Calculated properties

- amorphous SiO2 with 4.1 OH per nm², reaction RuCpEt(CO)2 → Ru(C5H5)Et(CO)* + CO (RuCpEt(CO)2 = dicarbonyl(cyclopentadienyl)(ethyl)ruthenium) at a full inhibitor layer of acetic acid (bound by AcOH + OH* → C2H3O2* + H2O; 3.4 per nm²), 1.45 nm² cell: optB88-vdW//r²SCAN+rVV10 (remark: not checked against measurements; an unconfirmed saddle; one patch of a glass that a learned potential made; the slab has a lower form) ΔE‡ relative to the separated reactants 1.34 eV, activation barrier from the adsorbed state 2.29 eV, TS energy on the inhibited surface relative to that on the uninhibited surface, each at its best site 0.31 eV
- bare W(110) surface, reaction [C2H5O]* + HfCl4 → Cl* + [C2H5O]HfCl3 at a full inhibitor layer of (3-aminopropyl)triethoxysilane (bound by APTES → SiC7H18NO2* + C2H5O*; 1.3 per nm²), in-plane cell area 1.48 nm²: r²SCAN+rVV10 (remark: not checked against measurements; the reference layer relaxed to a lower form) ΔE‡ relative to the separated reactants 0.38 eV, activation barrier from the adsorbed state 0.88 eV, overall reaction energy, separated reactants to separated products -0.40 eV
- bare Ru(0001) surface, reaction HfCl4 → HfCl3* + Cl* at a full inhibitor layer of (dimethylamino)dimethyl(3,3,3-trifluoropropyl)silane (bound by SiMe2(C2H4CF3)(NMe2) → SiC7H15NF3* + ½ H2; 1.9 per nm²), less one molecule per cell,, in-plane cell area 1.57 nm²: rev-vdW-DF2//r²SCAN+rVV10 (remark: not checked against measurements; an unconfirmed saddle; the inhibitors move aside, over an unknown barrier) ΔE‡ relative to the separated reactants -2.33 eV, activation barrier from the adsorbed state 0.35 eV, TS energy on the inhibited surface relative to that on the uninhibited surface, each at its best site -0.01 eV
- amorphous HfO2 with no terminating surface groups, reaction Ru(tmm)(CO)3 → Ru(tmm)(CO)2* + CO (Ru(tmm)(CO)3 = tricarbonyl(trimethylenemethane)ruthenium), in-plane cell area 1.19 nm²: r²SCAN+rVV10 (remark: this method missed its lab check on barriers; one patch of a glass that a learned potential made) ΔE‡ relative to the separated reactants 0.14 eV
- H-terminated Si0.5Ge0.5(100)-(2×1) (one H per dimer atom), reaction Ge-H* + MoF6 → Ge-F* + MoHF5, in-plane cell area 1.22 nm²: optB88-vdW//r²SCAN+rVV10 (remark: r2SCAN+rVV10 missed its lab check on barriers; a higher saddle may lie on the way; one random arrangement of the alloy; the path was followed in a higher electronic state) ΔE‡ relative to the separated reactants 0.26 eV
- bare Cu(111), reaction Hf(NMe2)4 → C8H23HfN4* + H* (by C-H scission; Hf(NMe2)4 = tetrakis(dimethylamido)hafnium) at a full inhibitor layer of octylphosphonic acid (bound by OctPO3H2 → PC8H18O3* + ½ H2; 5.4 per nm²), 1.48 nm² cell: rev-vdW-DF2//r²SCAN+rVV10 (remark: not checked against measurements; a structure isn't fully relaxed; a surface atom is drawn up, over an unknown barrier; from a constrained structure, not a true saddle; its electronic state is in doubt; the inhibitors move aside, over an unknown barrier) ΔE‡ relative to the separated reactants 4.66 eV, activation barrier from the adsorbed state 5.13 eV
- bare Rh(111) surface, reaction Ru(EtCp)2 → C14H17Ru* + H* (by C-H scission; Ru(EtCp)2 = bis(ethylcyclopentadienyl)ruthenium) at a full inhibitor layer of aniline (bound by aniline → C6H6N* + ½ H2; 3.0 per nm²), in-plane cell area 0.99 nm²: r²SCAN+rVV10 (remark: not checked against measurements; r2SCAN+rVV10's magnetism here may be an artefact) ΔE‡ relative to the separated reactants 0.74 eV, TS energy on the inhibited surface relative to that on the uninhibited surface, each at its best site 2.60 eV, E(adsorbed products) − E(separated reactants) 0.49 eV
- model native oxide of Mo: a-MoO3, 4.1 OH nm⁻², reaction RuCp2 → Ru(C5H5)* + C5H5* (RuCp2 = bis(cyclopentadienyl)ruthenium), in-plane cell area 1.46 nm²: HSE06-D3(BJ)//r²SCAN+rVV10 (remark: r2SCAN+rVV10 missed its lab check on barriers; a higher saddle may lie on the way; a lower path may exist; its electronic state is in doubt; one patch of a glass that a learned potential made; the path was followed in a higher electronic state; the saddle covers only part of the step) ΔE‡ relative to the separated reactants 2.20 eV